Calculations on the reaction [C2H5O]* + MoO2Cl2 → Cl* + [C2H5O]MoO2Cl* at a full inhibitor layer of ethanol (bound by EtOH → C2H5O* + ½ H2; 5.7 per nm²), less one molecule per cell, on Ru(0001) (clean surface) (1.57 nm² surface unit cell) with rev-vdW-DF2//r²SCAN+rVV10 (remark: not checked against measurements) yield a reaction energy (from the separated reactants to the adsorbed products) of -2.02 eV and a reaction energy (from the separated reactants to the separated products) of -0.40 eV. Calculations on the elementary step CHC(C)O* + * → CC(C)O* + H* on Mo(321) with RPBE//rev-vdW-DF2 (remark: not checked against measurements) yield a reaction energy (each species adsorbed separately) of -0.01 eV.